Calculated properties

Formula	Space group	Case	Method	Result
Y₂SeO₆	I4̄2m, tetragonal	-2% biaxial strain in the (110) plane	GGA-PBEsol	E(ε) − E(0) 9.299 meV atom⁻¹; half-trace of the in-plane stress tensor (compression negative) -5.516 GPa
ferroelectric LiNbO3	R3c	+4.5% shear strain between [0001] and [11-20]	r²SCAN	E(ε) − E(0) 4.144 meV atom⁻¹; σ_shear 2.876 GPa
Ti₃MoRu₃Co intermetallic	P4mm, tetragonal	+2% biaxial strain in the (100) plane	CHGNet 0.3.0 (machine-learned potential)	E(ε) − E(0) 3.779 meV atom⁻¹; half-trace of the in-plane stress tensor (compression negative) 2.113 GPa
MgZnS2	P-4m2	+1.5% biaxial strain in the (001) plane	SevenNet-l3i5 (machine-learned potential)	E(ε) − E(0) 1.966 meV atom⁻¹; half-trace of the in-plane stress tensor (compression negative) 0.961 GPa